Computed values

[HSE06-D3(BJ)//r²SCAN+rVV10] aminated m-HfO2(001) slab carrying bridge-bonded NH2 (3.8 nm⁻²) and bridge-bonded OH (3.8 nm⁻²), reaction [C4H9S]* + HfCl4 → Cl* + [C4H9S]HfCl3 at a full inhibitor layer of butanethiol (bound by BuSH + NH2* → C4H9S* + NH3; 3.8 per nm²), less one molecule per cell,, 1.06 nm² supercell (remark: not checked against measurements; in the adsorbed product the ligand only bridges to the surface; the slab has a lower form): energy change of reaction from isolated reactants to adsorbed products = -1.59 eV
[r²SCAN+rVV10] TiN (100), bare, Mo(CO)6 adsorbed on a full inhibitor layer of CF3COOH (bound by CF3COOH → C2O2F3* + ½ H2; 5.6 per nm²), less one molecule per cell,, 1.78 nm² supercell: closest C···F contact, C of the molecule to F of an inhibitor = 2.97 Å, Mo height of the precursor above the pristine layer's top heavy atom = 2.0 Å, net Bader charge of the adsorbed molecule = 0.02 e
[transition-state theory on rev-vdW-DF2//r²SCAN+rVV10] OH-terminated amorphous SiO2 (4.1 OH nm⁻²), reaction O-[C5H10F3Si]* + MoCl5 → O-MoCl4* + [C5H10F3Si]Cl at a full inhibitor layer of (dimethylamino)dimethyl(3,3,3-trifluoropropyl)silane (bound by SiMe2(C2H4CF3)(NMe2) + H* → SiC5H10F3* + C2H7N; 2.1 per nm²), less one molecule per cell,, lateral cell area 1.45 nm², under 10 Pa of gas (remark: not checked against measurements; one patch of a glass that a learned potential made; the slab has a lower form; with estimated vibrations): log10 of the net rate per site in s⁻¹ at 250 °C, ignoring competing reactions = -15.3, log10 of the net rate per site in s⁻¹ at 400 °C, ignoring competing reactions = -12.1, log10 of the net rate per site in s⁻¹ at 550 °C, ignoring competing reactions = -10.0
[optB88-vdW//r²SCAN+rVV10] bare Ru(0001) slab, H2 adsorbed on a full inhibitor layer of butanoic acid (bound by nPrCOOH → C4H7O2* + ½ H2; 6.3 per nm²), 1.57 nm² supercell (remark: r2SCAN+rVV10 missed its lab check on layers' densities and losses): adsorption energy for molecular (undissociated) adsorption, negative if favorable = -0.29 eV
[rev-vdW-DF2//r²SCAN+rVV10] bare Mo(110) slab, reaction MoF6 → MoF4* + F* + F* at a full inhibitor layer of acetylacetone (enol) (bound by Hacac → C5H7O2* + ½ H2; 3.3 per nm²), 1.54 nm² supercell (remark: not checked against measurements; the adsorbed precursor is ionized, so this holds only at about one per cell; the inhibitors move aside, over an unknown barrier): activation barrier from the adsorbed state = 1.15 eV
[transition-state theory on r²SCAN+rVV10] Si(100)-(2×1), with one H on each dimer atom, carrying the product of Ru(PhEt)(Et-chd) → Ru(PhEt)* + Et-chd, H2 adsorbed, 1.18 nm² cell, gas at 10 Pa (remark: not checked against measurements; the precursor's own reaction is doubtful): base-10 logarithm of the equilibrium fractional coverage of the intact adsorbate at 250 °C, without reactions = -7.4
[rev-vdW-DF2//r²SCAN+rVV10] bare Cu(111), full inhibitor layer of dichlorodimethylsilane (bound by SiMe2Cl2 → SiC2H6Cl* + Cl*), 1.48 nm² cell, 2.0 molecules per nm² (remark: r2SCAN+rVV10 missed its lab check on layers' densities and losses; this layer may not form): mean reaction energy, ΔE_rxn, per molecule = -0.87 eV
[transition-state theory on rev-vdW-DF2//r²SCAN+rVV10] O-precovered W(110) (θ = 0.5 ML, threefold hollows, 2×1 structure), reaction HfCl4 → HfCl3* + Cl* at a full inhibitor layer of butanethiol (bound by BuSH → C4H9S* + ½ H2; 5.3 per nm²), lateral cell area 1.70 nm², under 10 Pa of gas (remark: not checked against measurements; from a constrained structure, not a true saddle; with estimated vibrations): common logarithm of the forward reaction rate coefficient (per second, from the adsorbed state) at 250 °C = -34.7
[transition-state theory on optB88-vdW//r²SCAN+rVV10 (no better than guessing on published processes)] bare molybdenum(110) versus amorphous HfO2, OH coverage 6.7 nm⁻², initial uptake of Mo(CO)6 with no inhibitor, precursor partial pressure 10 Pa (remark: r2SCAN+rVV10 missed its lab check on sticking probabilities; first steps on ideal surfaces, not a film's selectivity; one patch of a glass that a learned potential made; this approach missed its lab check on selectivity; uptake on Mo(110) may be too high): log10 of the uptake rate ratio of Mo(110) to HfO2 at 150 °C = 8.3, log10 of the uptake rate ratio of Mo(110) to HfO2 at 250 °C = 7.5, log10 of the uptake rate ratio of Mo(110) to HfO2 at 350 °C = 6.9
[optB88-vdW//r²SCAN+rVV10] amorphous MoO3 surface bearing 4.1 OH groups per square nanometer, a model of the native oxide on Mo metal, reaction [C2H3O2]* + MoCl5 → Cl* + [C2H3O2]MoCl4* at a full inhibitor layer of acetic acid (bound by AcOH + OH* → C2H3O2* + H2O; 4.1 per nm²), less one molecule per cell,, 1.46 nm² supercell (remark: not checked against measurements; a structure isn't fully relaxed; an unconfirmed saddle; one patch of a glass that a learned potential made; the reference layer relaxed to a lower form): E_TS relative to the separated reactants = 0.24 eV